Calculated properties

With DFT (r2SCAN), we obtain for the (001) face of ReUC2 [Pnma] (terminated by C over U) a Δz of surface C (positive away from the slab center) of -0.24 angstrom.
Calculations on the (001) face of SmSF [P4/nmm] (terminated by S over Sm, from the bulk band edges) with hybrid DFT (HSE06) (remark: 4f levels left out) yield an ionization potential of 7.11 eV.
With DFT (r2SCAN), we obtain for the (010) face of MgCaSi2O6 [C2/c] (terminated by Mg over 2 O, from the bulk band edges) a conduction band minimum below the vacuum level of 2.46 eV.
With DFT (r2SCAN), we obtain for the (100) face of ZrCu2Te2S [C2/m] (terminated by Cu over TeS, from the bulk band edges) an ionization potential of 4.50 eV.